Calculated properties

## cubic Mo2 Nb1 Ru1 (Fm$\bar{3}$m)
r2SCAN results
remark: doubtful
Fermi-surface average of v$_{F}$: 3.349 10⁵ m/s

## IrCo3 (Pm-3m)
PBEsol results
remark: doubtful
Fermi-surface average of v$_{F}$: 2.820 10⁵ m/s
spin polarisation near the Fermi level: -27.40 %
maximum atom-resolved spin moment: 1.593 Bohr magnetons

## hcp Ir, +2% biaxial strain in the (0001) plane, other dimensions held
LDA results
remark: doubtful
Fermi-surface average of v$_{F}$: 5.033 10⁵ m/s

## Nb2CuAl (Pmmm), +0.5% biaxial strain in the (001) plane
BLYP results
remark: doubtful
Fermi-surface average of v$_{F}$: 3.407 10⁵ m/s